Calculations on thermal ALD of CoSi on the cobalt/silicon-terminated (100) face of CoSi with Co(acac)3 in the first half-cycle and SiH3CH3 in the second (doses: 10 Pa for 2 s then 100 Pa for 10 s, with 5 s purges, acac: acetylacetonate) with a mean-field microkinetic model on rev-vdW-DF2 (worse than guessing on published processes) (remark: this model missed its lab check; the model has no sink for the precursor's carbon, so any that stays limits growth; no growth of CoSi, with solid C favoured; that may be false, as this functional puts deposition too far uphill) yield a net number of Co atoms deposited per unit area per cycle at 400 °C of 0.00 atoms/nm² and a net number of Si atoms deposited per unit area per cycle at 400 °C of 0.00 atoms/nm². Calculations on thermal ALD of CoSi2 on Si-terminated CoSi2(111) from Co(EtCp)2, then SiH3CH3 (doses: 10 Pa for 2 s then 100 Pa for 10 s, with 5 s purges) with a mean-field microkinetic model on RPBE//rev-vdW-DF2 (worse than guessing on published processes) (remark: this model missed its lab check; growth from the precursor alone may be false; the model has no sink for the precursor's carbon, so any that stays limits growth; no growth of CoSi2; that may be false, as this functional puts deposition too far uphill) yield a net number of Co atoms deposited per unit area per cycle at 100 °C of 0.00 atoms/nm², a net number of Si atoms deposited per unit area per cycle at 100 °C of 0.00 atoms/nm², a net number of Co atoms deposited per unit area per cycle at 200 °C of 0.00 atoms/nm², a net number of Si atoms deposited per unit area per cycle at 200 °C of 0.00 atoms/nm², a net number of Co atoms deposited per unit area per cycle at 300 °C of 0.00 atoms/nm² and a net number of Si atoms deposited per unit area per cycle at 300 °C of 0.00 atoms/nm².